Relaxed structures from a DFT study of a Si dangling bond (backed by three O) near the interface of SiO2 on the polar faces of 4H-SiC

They can include metastable forms and reference structures, such as a clean host or a free molecule. Learned potentials proposed many of the starting structures, and made any amorphous part.

A reaction's end (C91H9O63SSi120, net moment 1 μB), relaxed in r2SCAN:
284
Lattice="11.0972 0 0 -0.4268 11.089 0 -0.8096 0.6209 25.9901" pbc="T T T"
C 4.055 4.631 0.515
C 4.928 1.632 0.643
C 3.163 7.625 0.629
C 7.954 1.04 0.731
C 0.965 5.301 0.723
C 6.153 6.863 0.709
C 8.27 9.025 0.697
C 10.845 0.111 0.755
C 1.881 2.381 0.755
C 10.007 3.05 0.778
C 7.027 3.889 0.776
C 9.177 6.066 0.812
C 0.177 8.288 0.798
C 5.298 9.814 0.778
C 2.311 10.56 0.752
Si 3.62 2.894 1.234
Si 2.747 5.852 1.169
Si 6.59 2.174 1.345
Si 5.734 5.127 1.297
Si 4.87 8.085 1.333
Si 1.889 8.819 1.34
Si 7.027 10.32 1.265
Si 1.453 0.661 1.373
Si 0.6 3.578 1.377
Si 8.732 4.316 1.386
Si -0.231 6.585 1.431
Si 7.849 7.32 1.353
Si 9.978 9.499 1.371
Si 4.028 11.041 1.357
Si 9.627 1.364 1.488
C 2.746 5.842 3.123
C 6.59 2.15 3.232
C 3.615 2.896 3.161
C 5.725 5.11 3.195
C 7.872 7.319 3.234
C 4.873 8.072 3.216
C 1.9 8.805 3.228
C 7.03 10.31 3.186
C 4.03 11.034 3.237
C 1.464 0.667 3.254
C 9.598 1.387 3.323
C 0.614 3.608 3.256
C 8.732 4.355 3.258
C -0.226 6.571 3.284
C 9.996 9.52 3.253
Si 5.306 3.385 3.84
Si 2.336 4.124 3.817
Si 4.444 6.34 3.822
Si 1.492 7.072 3.848
Si 6.587 8.57 3.834
Si 6.167 0.427 3.856
Si 3.18 1.177 3.853
Si 0.206 1.895 3.915
Si 8.295 2.631 3.885
Si 10.441 4.843 3.887
Si 7.435 5.593 3.853
Si 9.578 7.804 3.885
Si 3.602 9.306 3.862
Si 0.614 10.026 3.876
Si 8.722 10.75 3.893
C 6.167 0.416 5.75
C 5.31 3.38 5.741
C 2.34 4.125 5.73
C 7.44 5.595 5.744
C 4.451 6.343 5.726
C 1.49 7.073 5.744
C 6.587 8.565 5.734
C 3.181 1.172 5.756
C 0.198 1.897 5.79
C 8.294 2.631 5.766
C 10.44 4.849 5.766
C 9.582 7.807 5.768
C 3.604 9.303 5.757
C 0.618 10.029 5.771
C 8.721 10.755 5.774
Si 1.478 0.668 6.401
Si 9.576 1.395 6.384
Si 6.583 2.137 6.375
Si 3.61 2.892 6.384
Si 0.637 3.628 6.379
Si 8.726 4.361 6.371
Si 5.727 5.111 6.359
Si 2.76 5.844 6.38
Si -0.219 6.578 6.37
Si 7.862 7.327 6.362
Si 4.881 8.067 6.369
Si 1.904 8.798 6.388
Si 10.008 9.532 6.397
Si 7.013 10.277 6.393
Si 4.034 11.026 6.388
C 8.73 4.359 8.248
C 5.725 5.113 8.242
C -0.214 6.583 8.247
C 7.861 7.334 8.238
C 1.477 0.672 8.29
C 9.576 1.393 8.256
C 6.58 2.128 8.258
C 3.611 2.887 8.283
C 0.643 3.63 8.257
C 2.757 5.843 8.279
C 4.885 8.066 8.265
C 1.905 8.799 8.278
C 10.01 9.537 8.282
C 7.013 10.281 8.285
C 4.033 11.022 8.285
Si 6.992 3.86 8.837
Si 9.161 6.116 8.83
Si 7.873 0.919 8.915
Si 4.881 1.654 8.937
Si 1.908 2.403 8.924
Si 10.038 3.109 8.852
Si 4.032 4.61 8.917
Si 1.052 5.348 8.912
Si 6.163 6.833 8.89
Si 3.187 7.568 8.918
Si 0.197 8.303 8.903
Si 8.295 9.048 8.905
Si 5.308 9.786 8.922
Si 2.33 10.525 8.916
Si -0.665 11.268 8.909
C 10.051 3.098 10.713
C 6.985 3.851 10.687
C 9.162 6.123 10.679
C 7.879 0.924 10.825
C 1.906 2.411 10.83
C 4.037 4.612 10.825
C 1.051 5.345 10.823
C 6.166 6.832 10.787
C 3.192 7.57 10.825
C 0.193 8.298 10.795
C 8.295 9.048 10.801
C 5.309 9.786 10.827
C 2.326 10.526 10.805
C -0.668 11.277 10.801
C 4.879 1.653 10.865
Si 8.732 4.357 11.108
Si 1.471 0.677 11.414
Si 6.607 2.166 11.448
Si 5.771 5.095 11.392
Si -0.258 6.564 11.405
Si 7.881 7.302 11.396
Si 1.896 8.801 11.425
Si 10.013 9.546 11.402
Si 7.02 10.282 11.445
Si 9.587 1.429 11.456
Si 3.599 2.903 11.5
Si 0.603 3.624 11.462
Si 2.764 5.846 11.46
Si 4.902 8.062 11.469
Si 4.021 11.001 11.479
C 8.74 4.343 12.832
C 1.477 0.679 13.272
C 5.816 5.081 13.271
C -0.284 6.537 13.308
C 7.9 7.274 13.294
C 1.879 8.799 13.301
C 10.017 9.562 13.273
C 7.02 10.284 13.336
C 9.585 1.457 13.435
C 6.621 2.179 13.375
C 0.566 3.629 13.417
C 2.784 5.861 13.368
C 4.921 8.057 13.413
C 4.019 10.983 13.4
C 3.581 2.921 13.46
Si 7.635 5.44 13.808
Si 8.354 2.882 13.888
Si 10.195 4.795 13.863
Si 4.558 6.298 13.931
Si 1.422 7.075 13.908
Si 9.597 7.818 13.857
Si 0.618 10.048 13.895
Si 8.73 10.783 13.935
Si 6.167 0.436 13.963
Si 3.164 1.15 13.966
Si 0.226 1.877 14.001
Si 5.347 3.409 13.954
Si 6.664 8.531 13.975
Si 3.559 9.22 14.035
Si 2.248 4.197 14.051
C 8.717 4.408 15.158
H 1.264 7.149 15.356
O 9.542 7.956 15.489
O 0.675 10.216 15.543
O 6.038 0.472 15.578
O 2.963 1.032 15.6
O 5.508 3.601 15.584
O 4.806 6.156 15.557
O 6.994 8.574 15.61
O 8.738 10.533 15.569
O 0.433 1.663 15.664
O 1.996 4.483 15.669
O 3.337 8.953 15.657
Si 8.495 9.023 16.139
Si 1.538 0.55 16.229
H 8.692 4.449 16.244
Si 5.214 4.896 16.513
Si 6.23 0.781 17.136
H 10.4 1.733 17.099
Si 2.424 5.132 17.103
O 2.475 6.75 17.102
Si 3.091 8.253 17.113
O 7.453 1.82 17.295
O 3.901 4.553 17.398
O 6.343 5.231 17.607
O 8.783 8.98 17.705
O 4.899 1.452 17.786
O 4.552 8.209 17.797
O 6.13 10.426 17.817
O 1.236 11.507 17.83
O 10.008 1.505 17.954
O 2.092 9.098 18.071
O 1.523 4.602 18.34
Si 8.609 2.159 18.377
O 8.761 3.775 18.512
Si 5.616 9.107 18.601
O 8.972 6.493 18.676
Si 8.415 7.996 18.928
Si 1.488 10.327 18.941
O 6.8 8.094 19.03
Si 4.57 2.248 19.169
Si 5.863 5.093 19.229
O 3 2.62 19.288
O 5.514 3.507 19.426
Si 8.709 5.088 19.463
Si 1.882 3.712 19.662
O 0.076 10.023 19.655
O 8.14 1.45 19.76
O 4.908 9.631 19.944
O 7.238 5.253 20.108
O 0.52 3.006 20.188
O 2.524 10.66 20.164
O 4.95 1.211 20.345
O 9.06 8.585 20.275
H 3.941 7.286 20.368
O 9.802 4.887 20.635
Si 4.071 10.794 20.671
Si -1.001 9.699 20.816
O 2.415 4.65 20.906
Si 8.656 1.169 21.262
Si -0.532 3.61 21.281
S 4.598 6.655 21.349
O 9.248 10.992 21.298
H 5.519 7.628 21.436
O 9.503 2.482 21.707
O 1.045 6.694 21.774
O -0.228 9.035 22.078
O 7.346 0.926 22.204
Si 1.626 5.238 22.207
O 4.533 10.643 22.219
O 0.38 4.211 22.501
Si 0.187 7.646 22.766
Si 5.622 11.518 23.065
O 9.952 6.81 23.206
O 2.474 5.471 23.567
O 5.205 1.558 23.823
O 8.82 4.466 24.097
O 1.134 7.924 24.057
O 4.126 3.704 24.23
O 9.75 2.032 24.308
O 5.061 5.993 24.336
O 3.934 8.2 24.293
O 6.665 8.244 24.276
O 2.379 10.123 24.33
O 8.707 10.37 24.33
O 6.162 10.655 24.307
O -0.007 11.246 24.326
O 2.613 1.593 24.365
Si 9.579 5.882 24.471
Si 3.663 5.168 24.628
Si 4.072 2.205 24.748
Si 5.31 7.517 24.838
Si 2.433 8.569 24.772
Si 7.313 9.668 24.836
Si 1.492 11.326 24.9
Si 9.625 11.628 24.881
Si 8.788 3.125 25.04
O 7.433 2.145 25.322
O -0.105 5.668 25.284
O 8.537 6.769 25.353
H 0.992 3.015 25.649
H 6.247 4.498 25.671
H -0.65 8.862 25.693
H 4.454 10.444 25.676

A reaction's end (C91H9O63SSi120, net moment 1 μB), relaxed in r2SCAN:
284
Lattice="11.0972 0 0 -0.4268 11.089 0 -0.8096 0.6209 25.9901" pbc="T T T"
C 4.056 4.63 0.499
C 4.928 1.63 0.642
C 3.165 7.623 0.619
C 7.955 1.038 0.73
C 0.965 5.299 0.719
C 6.153 6.86 0.694
C 8.271 9.024 0.695
C 2.313 10.558 0.749
C 10.845 0.11 0.755
C 1.881 2.38 0.752
C 10.008 3.049 0.777
C 7.028 3.887 0.771
C 9.178 6.065 0.81
C 0.178 8.287 0.795
C 5.298 9.813 0.775
Si 3.622 2.895 1.227
Si 2.749 5.85 1.161
Si 6.591 2.173 1.342
Si 5.733 5.127 1.287
Si 7.848 7.319 1.347
Si 4.872 8.082 1.324
Si 1.891 8.816 1.334
Si 7.028 10.319 1.262
Si 1.454 0.659 1.371
Si 0.6 3.576 1.375
Si 8.732 4.315 1.384
Si -0.23 6.583 1.428
Si 9.978 9.498 1.369
Si 4.029 11.04 1.355
Si 9.628 1.363 1.487
C 2.747 5.842 3.118
C 6.59 2.15 3.23
C 3.616 2.897 3.157
C 5.724 5.11 3.189
C 7.871 7.318 3.229
C 4.874 8.071 3.21
C 1.901 8.804 3.224
C 7.03 10.311 3.184
C 4.031 11.035 3.235
C 1.464 0.668 3.252
C 9.598 1.387 3.323
C 0.615 3.608 3.255
C 8.732 4.355 3.257
C -0.225 6.571 3.282
C 9.996 9.52 3.252
Si 5.306 3.386 3.837
Si 2.337 4.125 3.814
Si 7.434 5.594 3.849
Si 4.445 6.34 3.817
Si 1.494 7.071 3.845
Si 6.587 8.571 3.831
Si 6.167 0.428 3.855
Si 3.181 1.178 3.85
Si 0.206 1.895 3.914
Si 8.295 2.632 3.884
Si 10.442 4.843 3.885
Si 9.578 7.804 3.882
Si 3.603 9.306 3.859
Si 0.615 10.026 3.873
Si 8.722 10.75 3.892
C 6.167 0.419 5.749
C 5.31 3.382 5.74
C 2.34 4.127 5.729
C 7.439 5.597 5.742
C 4.451 6.344 5.724
C 1.491 7.074 5.742
C 6.587 8.567 5.732
C 3.182 1.174 5.755
C 0.198 1.899 5.789
C 8.294 2.633 5.766
C 10.44 4.851 5.765
C 9.582 7.809 5.766
C 3.605 9.305 5.755
C 0.619 10.031 5.769
C 8.721 10.756 5.774
Si 1.479 0.671 6.4
Si 9.576 1.397 6.383
Si 6.583 2.14 6.375
Si 3.61 2.895 6.383
Si 0.637 3.63 6.378
Si 8.725 4.363 6.37
Si 5.727 5.113 6.359
Si 2.76 5.846 6.379
Si -0.219 6.58 6.369
Si 7.862 7.329 6.361
Si 4.882 8.069 6.368
Si 1.905 8.8 6.386
Si 10.008 9.534 6.395
Si 7.012 10.28 6.393
Si 4.035 11.028 6.387
C 8.729 4.363 8.249
C 5.725 5.117 8.244
C -0.214 6.586 8.246
C 7.86 7.337 8.238
C 1.478 0.676 8.29
C 9.575 1.397 8.257
C 6.58 2.133 8.26
C 3.612 2.891 8.285
C 0.643 3.633 8.258
C 2.758 5.846 8.279
C 4.885 8.069 8.265
C 1.906 8.802 8.278
C 10.01 9.541 8.28
C 7.013 10.285 8.286
C 4.033 11.026 8.286
Si 6.991 3.864 8.841
Si 9.161 6.12 8.829
Si 7.872 0.924 8.917
Si 4.881 1.658 8.94
Si 1.909 2.407 8.926
Si 10.038 3.113 8.852
Si 4.033 4.614 8.921
Si 1.052 5.352 8.912
Si 6.163 6.836 8.892
Si 3.188 7.571 8.918
Si 0.196 8.306 8.901
Si 8.295 9.052 8.904
Si 5.307 9.789 8.923
Si 2.33 10.528 8.915
Si -0.665 11.272 8.908
C 10.05 3.103 10.714
C 6.983 3.857 10.694
C 9.161 6.127 10.679
C 7.876 0.931 10.83
C 1.908 2.417 10.834
C 4.038 4.617 10.831
C 1.052 5.35 10.823
C 6.165 6.836 10.791
C 3.193 7.574 10.826
C 0.192 8.302 10.792
C 8.294 9.053 10.8
C 5.308 9.79 10.829
C 2.326 10.531 10.804
C -0.669 11.283 10.8
C 4.879 1.658 10.872
Si 8.731 4.363 11.111
Si 1.472 0.683 11.414
Si 5.77 5.101 11.403
Si -0.257 6.569 11.402
Si 7.881 7.307 11.396
Si 1.895 8.806 11.422
Si 10.013 9.551 11.399
Si 7.019 10.287 11.447
Si 9.586 1.434 11.457
Si 6.604 2.174 11.459
Si 3.601 2.91 11.509
Si 0.603 3.629 11.461
Si 2.764 5.851 11.464
Si 4.902 8.067 11.473
Si 4.02 11.005 11.482
C 8.738 4.349 12.835
C 1.477 0.686 13.272
C 5.815 5.091 13.288
C -0.283 6.542 13.305
C 7.902 7.28 13.294
C 1.876 8.804 13.296
C 10.016 9.568 13.268
C 7.02 10.29 13.339
C 9.585 1.463 13.436
C 6.618 2.189 13.395
C 0.564 3.634 13.416
C 2.784 5.867 13.373
C 4.921 8.063 13.421
C 4.018 10.988 13.403
C 3.584 2.931 13.48
Si 7.637 5.449 13.812
Si 8.356 2.889 13.893
Si 10.195 4.802 13.862
Si 4.554 6.308 13.945
Si 1.421 7.082 13.908
Si 9.599 7.824 13.851
Si 0.617 10.053 13.891
Si 8.73 10.789 13.935
Si 6.165 0.44 13.969
Si 3.164 1.155 13.971
Si 0.226 1.882 13.999
Si 5.35 3.426 13.99
Si 6.667 8.537 13.981
Si 3.553 9.224 14.035
Si 2.243 4.205 14.055
C 8.721 4.418 15.16
H 1.263 7.156 15.357
O 9.553 7.958 15.481
O 0.668 10.219 15.539
O 6.032 0.463 15.582
O 2.961 1.032 15.604
O 5.517 3.648 15.627
O 4.782 6.173 15.58
O 7.01 8.576 15.614
O 3.305 8.944 15.648
O 8.745 10.538 15.568
O 0.432 1.668 15.661
O 1.971 4.494 15.672
Si 8.512 9.026 16.139
Si 1.533 0.55 16.227
H 8.704 4.456 16.246
Si 5.168 4.929 16.561
Si 6.23 0.764 17.142
H 10.388 1.705 17.072
Si 2.376 5.13 17.115
O 2.454 6.749 17.134
Si 3.085 8.256 17.114
O 7.438 1.826 17.295
O 3.853 4.559 17.426
O 6.221 5.328 17.722
O 8.835 8.973 17.698
O 4.89 1.43 17.784
O 4.562 8.238 17.752
O 6.15 10.423 17.825
O 1.224 11.507 17.827
O 9.999 1.477 17.929
O 2.087 9.102 18.07
O 1.474 4.571 18.345
Si 8.611 2.144 18.363
O 8.775 3.765 18.481
Si 5.62 9.097 18.604
O 8.971 6.476 18.673
Si 8.437 7.994 18.917
Si 1.484 10.329 18.939
O 6.833 8.108 18.992
Si 4.537 2.216 19.162
O 2.965 2.58 19.255
Si 5.908 5.04 19.328
O 5.456 3.5 19.406
Si 8.756 5.063 19.451
Si 1.828 3.644 19.65
H 3.572 6.18 19.734
O 0.074 10.027 19.655
O 8.144 1.448 19.752
O 4.915 9.641 19.936
O 7.298 5.169 20.141
O 0.482 2.918 20.188
O 2.52 10.674 20.154
O 9.084 8.562 20.271
O 4.938 1.209 20.351
S 4.706 6.382 20.414
O 9.853 4.858 20.611
Si 4.066 10.781 20.671
Si -0.996 9.688 20.816
O 2.347 4.558 20.905
Si 8.643 1.148 21.257
Si -0.538 3.564 21.291
O 9.24 10.975 21.293
H 3.091 8.301 21.608
O 9.469 2.469 21.722
O 1.023 6.648 21.761
O -0.215 9.021 22.072
O 7.331 0.903 22.19
Si 1.605 5.193 22.201
O 4.514 10.641 22.223
O 0.362 4.165 22.52
Si 0.192 7.625 22.755
Si 5.612 11.505 23.063
O 9.952 6.802 23.202
O 2.497 5.464 23.523
O 5.209 1.552 23.825
O 1.147 7.9 24.04
O 8.816 4.464 24.097
O 4.131 3.696 24.226
O 9.755 2.033 24.311
O 5.062 5.993 24.304
O 3.936 8.193 24.269
O 6.675 8.241 24.273
O 2.372 10.115 24.324
O 8.706 10.373 24.327
O 6.158 10.648 24.306
O -0.007 11.245 24.324
O 2.616 1.587 24.363
Si 9.578 5.878 24.469
Si 3.672 5.165 24.604
Si 4.074 2.199 24.747
Si 5.316 7.512 24.815
Si 2.437 8.561 24.759
Si 7.314 9.665 24.832
Si 1.492 11.322 24.897
Si 9.625 11.628 24.88
Si 8.788 3.123 25.04
O 7.435 2.142 25.321
O -0.104 5.663 25.279
O 8.541 6.768 25.352
H 0.99 3.013 25.646
H 6.249 4.496 25.666
H -0.651 8.861 25.689
H 4.456 10.445 25.673

A reaction's end (C91H9O63SSi120, net moment 1 μB), relaxed in r2SCAN:
284
Lattice="11.0972 0 0 -0.4268 11.089 0 -0.8096 0.6209 25.9901" pbc="T T T"
C 4.053 4.631 0.516
C 4.928 1.632 0.642
C 3.162 7.625 0.629
C 7.954 1.04 0.731
C 0.964 5.3 0.723
C 6.153 6.862 0.709
C 8.27 9.025 0.698
C 10.844 0.111 0.755
C 1.88 2.381 0.754
C 10.007 3.05 0.777
C 7.027 3.889 0.776
C 9.176 6.066 0.813
C 0.177 8.288 0.797
C 5.297 9.814 0.778
C 2.311 10.56 0.751
Si 3.62 2.893 1.235
Si 2.745 5.853 1.171
Si 6.59 2.173 1.345
Si 5.734 5.128 1.298
Si 4.87 8.085 1.333
Si 1.888 8.818 1.34
Si 7.027 10.32 1.265
Si 1.453 0.66 1.373
Si 0.599 3.578 1.377
Si 8.732 4.316 1.387
Si -0.232 6.585 1.431
Si 7.849 7.321 1.354
Si 9.977 9.499 1.371
Si 4.028 11.041 1.356
Si 9.627 1.364 1.488
C 2.745 5.842 3.124
C 6.59 2.15 3.232
C 3.615 2.896 3.16
C 5.724 5.11 3.195
C 7.872 7.319 3.234
C 4.873 8.072 3.215
C 1.9 8.805 3.228
C 7.029 10.311 3.186
C 4.03 11.035 3.236
C 1.463 0.668 3.253
C 9.597 1.387 3.323
C 0.614 3.608 3.256
C 8.731 4.355 3.259
C -0.226 6.572 3.284
C 9.995 9.521 3.253
Si 5.305 3.385 3.841
Si 2.336 4.124 3.818
Si 4.444 6.34 3.822
Si 1.492 7.072 3.848
Si 6.587 8.571 3.834
Si 6.166 0.428 3.856
Si 3.18 1.177 3.853
Si 0.206 1.895 3.915
Si 8.294 2.631 3.886
Si 10.441 4.843 3.887
Si 7.435 5.593 3.853
Si 9.578 7.804 3.885
Si 3.601 9.306 3.862
Si 0.614 10.026 3.876
Si 8.722 10.75 3.893
C 6.167 0.417 5.749
C 5.31 3.38 5.741
C 2.34 4.125 5.73
C 7.44 5.596 5.744
C 4.451 6.343 5.726
C 1.49 7.074 5.744
C 6.587 8.565 5.733
C 3.181 1.172 5.755
C 0.198 1.897 5.789
C 8.294 2.631 5.766
C 10.441 4.85 5.766
C 9.582 7.808 5.767
C 3.604 9.304 5.756
C 0.618 10.03 5.77
C 8.721 10.755 5.774
Si 1.479 0.669 6.401
Si 9.577 1.396 6.384
Si 6.583 2.137 6.375
Si 3.61 2.893 6.384
Si 0.637 3.629 6.379
Si 8.726 4.361 6.371
Si 5.727 5.111 6.359
Si 2.76 5.844 6.38
Si -0.219 6.579 6.37
Si 7.862 7.328 6.362
Si 4.882 8.067 6.369
Si 1.905 8.799 6.388
Si 10.008 9.532 6.397
Si 7.013 10.278 6.393
Si 4.034 11.026 6.388
C 8.73 4.36 8.247
C 5.725 5.114 8.242
C -0.214 6.584 8.246
C 7.861 7.335 8.237
C 1.478 0.672 8.29
C 9.576 1.394 8.256
C 6.581 2.129 8.258
C 3.612 2.888 8.283
C 0.643 3.63 8.257
C 2.758 5.844 8.278
C 4.885 8.066 8.264
C 1.906 8.799 8.278
C 10.01 9.538 8.281
C 7.014 10.282 8.284
C 4.033 11.023 8.284
Si 6.992 3.861 8.837
Si 9.162 6.117 8.829
Si 7.874 0.92 8.915
Si 4.881 1.655 8.938
Si 1.908 2.404 8.925
Si 10.039 3.109 8.852
Si 4.032 4.611 8.917
Si 1.052 5.349 8.912
Si 6.163 6.834 8.889
Si 3.188 7.568 8.917
Si 0.197 8.303 8.903
Si 8.296 9.048 8.905
Si 5.308 9.787 8.921
Si 2.33 10.525 8.916
Si -0.665 11.269 8.909
C 10.052 3.099 10.714
C 6.986 3.852 10.687
C 9.162 6.123 10.678
C 7.879 0.925 10.825
C 1.907 2.412 10.831
C 4.038 4.613 10.824
C 1.052 5.346 10.822
C 6.166 6.833 10.786
C 3.193 7.571 10.824
C 0.193 8.299 10.794
C 8.296 9.048 10.8
C 5.31 9.787 10.826
C 2.326 10.527 10.804
C -0.668 11.278 10.801
C 4.88 1.654 10.865
Si 8.732 4.358 11.108
Si 1.472 0.678 11.415
Si 6.607 2.167 11.449
Si 5.772 5.096 11.391
Si -0.257 6.564 11.404
Si 7.882 7.302 11.395
Si 1.896 8.802 11.425
Si 10.014 9.546 11.402
Si 7.021 10.283 11.445
Si 9.588 1.429 11.457
Si 3.6 2.904 11.501
Si 0.604 3.625 11.463
Si 2.764 5.847 11.46
Si 4.902 8.064 11.467
Si 4.021 11.002 11.48
C 8.74 4.343 12.832
C 1.477 0.681 13.272
C 5.816 5.082 13.27
C -0.284 6.537 13.306
C 7.901 7.274 13.292
C 1.879 8.8 13.3
C 10.018 9.563 13.272
C 7.022 10.284 13.334
C 9.586 1.457 13.435
C 6.622 2.179 13.377
C 0.567 3.63 13.419
C 2.784 5.862 13.367
C 4.922 8.059 13.411
C 4.02 10.984 13.4
C 3.582 2.923 13.461
Si 7.636 5.441 13.807
Si 8.355 2.883 13.888
Si 10.195 4.796 13.862
Si 4.557 6.301 13.926
Si 1.422 7.076 13.907
Si 9.598 7.819 13.855
Si 0.619 10.049 13.895
Si 8.731 10.784 13.936
Si 6.168 0.435 13.962
Si 3.165 1.151 13.966
Si 0.227 1.878 14.002
Si 5.348 3.411 13.956
Si 6.665 8.531 13.974
Si 3.559 9.221 14.035
Si 2.25 4.199 14.053
C 8.717 4.409 15.158
H 1.263 7.15 15.354
O 9.544 7.955 15.486
O 0.675 10.218 15.543
O 6.045 0.461 15.577
O 2.963 1.034 15.6
O 5.51 3.608 15.585
O 4.804 6.162 15.553
O 6.998 8.573 15.608
O 8.739 10.532 15.569
O 0.433 1.664 15.665
O 2.003 4.484 15.673
O 3.333 8.955 15.654
Si 8.498 9.021 16.139
Si 1.538 0.551 16.231
H 8.693 4.45 16.243
Si 5.213 4.906 16.509
Si 6.234 0.762 17.137
H 10.399 1.737 17.104
Si 2.428 5.138 17.106
O 2.474 6.754 17.096
Si 3.096 8.255 17.114
O 7.447 1.814 17.3
O 3.907 4.564 17.402
O 6.34 5.257 17.603
O 8.793 8.974 17.703
O 4.892 1.419 17.781
O 4.562 8.208 17.78
O 6.144 10.413 17.82
O 1.236 11.511 17.832
O 10.005 1.509 17.958
O 2.099 9.106 18.067
O 1.532 4.607 18.346
Si 8.603 2.158 18.38
O 8.751 3.775 18.514
Si 5.619 9.094 18.602
O 8.976 6.486 18.682
Si 8.421 7.992 18.927
Si 1.493 10.328 18.941
O 6.809 8.086 19.024
Si 4.583 2.229 19.159
Si 5.874 5.068 19.214
O 3.022 2.631 19.29
O 5.559 3.472 19.382
Si 8.71 5.084 19.47
Si 1.902 3.721 19.667
O 0.081 10.024 19.656
O 8.141 1.452 19.766
O 4.913 9.627 19.943
O 7.234 5.25 20.112
O 0.541 3.012 20.193
O 2.529 10.667 20.163
O 4.96 1.205 20.345
O 9.067 8.581 20.274
O 9.802 4.877 20.64
Si 4.076 10.787 20.67
Si -0.997 9.698 20.815
O 2.439 4.656 20.913
S 4.547 6.969 21.212
Si 8.662 1.167 21.264
Si -0.518 3.606 21.283
O 9.247 10.986 21.297
H 5.646 7.607 21.645
O 9.522 2.474 21.708
O 1.033 6.693 21.769
H 4.851 5.87 21.915
O -0.229 9.038 22.081
O 7.353 0.932 22.21
Si 1.632 5.247 22.201
O 4.539 10.643 22.219
O 0.393 4.212 22.503
Si 0.185 7.646 22.764
Si 5.625 11.521 23.064
O 9.948 6.812 23.207
O 2.498 5.495 23.549
O 5.208 1.566 23.819
O 8.82 4.466 24.096
O 1.133 7.919 24.055
O 4.114 3.705 24.226
O 9.751 2.033 24.309
O 5.063 5.989 24.338
O 3.933 8.195 24.297
O 6.664 8.245 24.276
O 2.378 10.119 24.329
O 8.706 10.371 24.33
O 6.161 10.657 24.309
O -0.007 11.246 24.326
O 2.615 1.589 24.363
Si 9.579 5.883 24.471
Si 3.66 5.171 24.634
Si 4.072 2.205 24.746
Si 5.311 7.516 24.838
Si 2.431 8.566 24.771
Si 7.312 9.669 24.836
Si 1.492 11.324 24.899
Si 9.625 11.628 24.881
Si 8.788 3.125 25.04
O 7.433 2.146 25.321
O -0.105 5.667 25.282
O 8.535 6.767 25.354
H 0.991 3.014 25.648
H 6.247 4.498 25.672
H -0.651 8.862 25.692
H 4.454 10.444 25.675
